Calculated properties

With HSE06 hybrid DFT, we obtain for trigonal intermetallic Ta$_{3}$Co$_{2}$Cu (No. 164) a DOS near E$_{F}$ (about ±0.2 eV) of 0.530 states/eV per atom.